formula & case & functional & remark & result \\
\hline
NiSi(010) (clean surface, Pnma indexing, b = shortest axis) & C atom (bonded to 3 H and C; one of 3 alike) of intact adsorbed GaEt3, coverage 0.89 × 10¹⁴ cm⁻² & RPBE ΔSCF on r²SCAN+rVV10 geometries & its lab check passed, but had no case like this; the thin slab distorts; the surface is metastable, as it has a lower form; partly dissociated, with a bond stretched by over 18%; at best metastable, as a reacted form is lower & core-level C 1s binding energy (from the Fermi level, calibrated to one measured line) 284.16 eV \\
amorphous SiO₂ bearing 4.1 OH groups per square nanometer & C atom (in C4H12N, which has no bond to the surface; bonded to N and 3 C) of reacted tBuNH2 (turned into C4H12N (with H from the slab, with no bond to the surface)), coverage 0.69 × 10¹⁴ cm⁻² & r²SCAN ΔSCF on r²SCAN+rVV10 geometries & its lab check passed, but had no case like this; one small patch, and a learned potential made the glass; the surface is metastable, as it has a lower form; other products may be lower & core-level C 1s binding energy (from the vacuum level of the adsorbate-free surface, calibrated to one measured line) 292.48 eV \\
Ru(0001)-(1×1)-H with H in all fcc hollows & C atom (in C2H3; bonded to 2 H and C, and to Ru of the surface) of reacted C2H2 (turned into C2H3 (with H from the slab, on Ru)), coverage 0.99 × 10¹⁴ cm⁻² & r²SCAN ΔSCF on r²SCAN+rVV10 geometries & other products may be lower & core-level C 1s binding energy (from the Fermi level, calibrated to one measured line) 283.63 eV \\
Si(100)(2×1) with 0.5 ML OH and 0.5 ML H paired on each dimer, with OH confined to one side of the row & C atom (in CH3; bonded to 3 H, and to Si of the surface) of reacted AlMe3 (split into C2H7AlO (with OH from the slab, on O) and CH3 (on Si)), coverage 0.85 × 10¹⁴ cm⁻² & PBEsol ΔSCF on r²SCAN+rVV10 geometries & its lab check passed, but had no case like this; other products may be lower & core-level C 1s binding energy (from the vacuum level of the adsorbate-free surface, calibrated to one measured line) 288.37 eV \\
fluorinated monoclinic HfO₂(-111) surface (18.3 F/nm²) & C atom (bonded to H, O and 2 C) of intact adsorbed iPrOH, coverage 0.76 × 10¹⁴ cm⁻² & HSE06 ΔSCF on r²SCAN+rVV10 geometries & its lab check passed, but had no case like this; the surface is metastable, as it has a lower form; a bond of the surface opens & core-level C 1s binding energy (from the vacuum level of the adsorbate-free surface, calibrated to one measured line) 292.98 eV \\
hydroxylated m-ZrO₂(-111) slab with 4.5 bridge-bonded OH per nm² of surface & C atom (in C2H5S; bonded to 3 H and C) of reacted EtSH (split into C2H5S (on Zr) and H (on O)), coverage 0.75 × 10¹⁴ cm⁻² & r²SCAN ΔSCF on r²SCAN+rVV10 geometries & its lab check passed, but had no case like this; other products may be lower & core-level C 1s binding energy (from the vacuum level of the adsorbate-free surface, calibrated to one measured line) 289.30 eV \\
bare Mo(110) surface & C atom (bonded to H and 2 C, and to Mo of the surface) of intact adsorbed acetylacetone (enol), coverage 0.89 × 10¹⁴ cm⁻² & RPBE ΔSCF on r²SCAN+rVV10 geometries & its lab check passed, but had no case like this & core-level C 1s binding energy (from the Fermi level, calibrated to one measured line) 284.17 eV \\
bare RuAl(110) & C atom (bonded to 2 C and O, and to Ru of the surface; one of 2 alike) of intact adsorbed acetylacetone (enol), coverage 1.00 per nm² & PBEsol ΔSCF on r²SCAN+rVV10 geometries & its lab check passed, but had no case like this & core-level C 1s binding energy (from the Fermi level, calibrated to one measured line) 286.00 eV \\
gaseous diisopropylzinc (Zn(iPr)2) & C atom (bonded to H, 2 C and Zn; one of 2 alike), one molecule in free space & RPBE ΔSCF on r²SCAN+rVV10 geometries & its lab check passed, but lacked some of these elements & core-level C 1s binding energy (from the vacuum level, calibrated to one measured line) 289.41 eV; core-level C 1s binding-energy shift (relative to C bonded to 4 H in gaseous CH4) -1.43 eV \\
clean (10-10)-oriented GaN surface & C atom (in C2H5S; bonded to 2 H, C and S) of reacted EtSH (split into C2H5S (on Ga) and H (on N)), coverage 1.01 × 10¹⁴ cm⁻² & PBEsol ΔSCF on r²SCAN+rVV10 geometries & its lab check passed, but had no case like this; other products may be lower & core-level C 1s binding energy (from the vacuum level of the adsorbate-free surface, calibrated to one measured line) 289.82 eV \\
TiO₂(101) (anatase, clean surface) & C atom (in C5HF6O2; bonded to H and 2 C) of reacted hexafluoroacetylacetone (enol) (split into C5HF6O2 (on Ti) and H (on O)), coverage 0.86 × 10¹⁴ cm⁻² & r²SCAN ΔSCF on r²SCAN+rVV10 geometries & its lab check passed, but had no case like this; other products may be lower & core-level C 1s binding energy (from the vacuum level of the adsorbate-free surface, calibrated to one measured line) 290.26 eV \\
amorphous Al₂O₃ bearing 7.2 OH groups per square nanometer & C atom (in C2H5; bonded to 3 H and C) of reacted ZnEt2 (split into C2H5Zn (on O) and C2H5 (on Al)), coverage 0.45 × 10¹⁴ cm⁻² & PBEsol ΔSCF on r²SCAN+rVV10 geometries & its lab check passed, but had no case like this; one small patch, and a learned potential made the glass; the surface is metastable, as it has a lower form; other products may be lower & core-level C 1s binding energy (from the vacuum level of the adsorbate-free surface, calibrated to one measured line) 289.47 eV \\